With RPBE//rev-vdW-DF2, we obtain for IrH(PF3)4(g) + 4 N2O(g) -> Ir(s) + 4 POF3(g) + 1/2 H2(g) + 4 N2(g) (remark: this method missed its lab check, putting depositions too far uphill) a reaction energy without zero-point or thermal corrections of -10.14 eV, a Gibbs free energy of reaction at 200 °C and 1 bar partial pressure of each gas of -12.69 eV, a Gibbs free energy of reaction at 300 °C and 1 bar partial pressure of each gas of -13.16 eV and a Gibbs free energy of reaction at 400 °C and 1 bar partial pressure of each gas of -13.63 eV.
Calculations on conversion of one WCl6(g) with 3 HCOOH(g) to W(s), releasing 3 CO2(g) and 6 HCl(g) with RPBE//rev-vdW-DF2 (remark: this method missed its lab check, putting depositions too far uphill) yield a reaction energy without zero-point or thermal corrections of 0.40 eV, a Gibbs free energy of reaction at 200 °C and 1 bar partial pressure of each gas of -3.31 eV, a Gibbs free energy of reaction at 300 °C and 1 bar partial pressure of each gas of -3.97 eV and a Gibbs free energy of reaction at 400 °C and 1 bar partial pressure of each gas of -4.62 eV.
With rev-vdW-DF2, we obtain for the reaction NiCp2(g) → Ni(s) + 15/2 C(s) + 5/2 CH4(g) (remark: this method missed its lab check, putting depositions too far uphill) a reaction energy without zero-point or thermal corrections of -5.53 eV, a Gibbs free energy of reaction at 200 °C and 1 bar partial pressure of each gas of -6.18 eV, a Gibbs free energy of reaction at 300 °C and 1 bar partial pressure of each gas of -6.31 eV and a Gibbs free energy of reaction at 400 °C and 1 bar partial pressure of each gas of -6.42 eV.
With optB88-vdW//rev-vdW-DF2, we obtain for the reaction Ti(CH3)2Cp2(g) + 4 SiH3Cl(g) → TiSi2(s) + 2 SiCl2(g) + 5 C2H4(g) + 2 CH4(g) (remark: this method missed its lab check, putting depositions too far uphill) a reaction energy without zero-point or thermal corrections of 1.25 eV, a Gibbs free energy of reaction at 200 °C and 1 bar partial pressure of each gas of -1.27 eV, a Gibbs free energy of reaction at 300 °C and 1 bar partial pressure of each gas of -1.89 eV and a Gibbs free energy of reaction at 400 °C and 1 bar partial pressure of each gas of -2.50 eV.